At the HSE06-D3(BJ)//r2SCAN+rVV10 with a ωB97M-V cluster correction level, the etch step (*O)Si(OH)3 + H2O(g) → *OH + Si(OH)4(g) (H2O breaking the last Si-O back bond; once the site has reacted with 2 H2O) on amorphous SiO2 with a surface OH density of 4.1 nm⁻² (Si site with initial Si-O bond lengths of 1.61, 1.61, 1.63 and 1.65 Å, cleavage of the 1.63 Å bond, 1.45 nm² surface cell) (remark: not checked against measurements; one patch of a glass that a learned potential made; one site of one small amorphous model; the surface is metastable, as it has a lower form) shows an initial-state adsorption energy Ead (negative for binding) of -0.66 eV, a relative energy of the separated products (separated reactants = 0) of 0.97 eV and a final-state energy relative to the separated reactants (products still adsorbed) of -0.44 eV.

According to HSE06-D3(BJ)//r2SCAN+rVV10, the etch step (*Si)3SiCl + H2O(g) → (*Si)2SiCl(OH) + *SiH (H2O breaking the Si-Si back bond) on (111)-oriented silicon in which every top surface atom carries one H atom (1.15 nm² surface cell) (remark: not checked against measurements) has an initial-state adsorption energy Ead (negative for binding) of -0.15 eV and a ΔE (separated reactants → product) of 0.22 eV.